DFT results

Compound  Symmetry  Method  Result
NaCuHfSe3  Cmcm  r2SCAN  ε<sub>∞</sub> (r2SCAN) 8.75
rubidium barium bismuth hydride (Rb<sub>2</sub>BaBiH)  P4/mmm, tetragonal  r2SCAN  average volume per atom 35.2 Å³ per atom
PbP<sub>2</sub>O<sub>6</sub>  P2<sub>1</sub>/c, monoclinic  r2SCAN  electronic part of the relative permittivity (ε<sub>el</sub>) 3.01; frequency of the lowest-lying optic mode at the zone centre 33 cm^-1; highest Γ-point phonon frequency including LO–TO splitting 1293 cm^-1
CdSnTeO6  R3  HSE06  theoretical electronic band gap 3.34 eV